Calculated properties

adsorbate-free Co(0001) surface, ordered monolayer of the phosphonic acid C11H23O3P (R-PO(OH)2 → RPO3H* + ½ H2, R = undec-10-enyl), 3.81 molecules per nm², 1 per cell by r2SCAN+rVV10 on rev-vdW-DF2 geometries (remark: not checked against measurements; uncertain by about 0.2 μB) => adsorption-induced change in the spin magnetic moment of the ferromagnetic slab 0.4 μB per molecule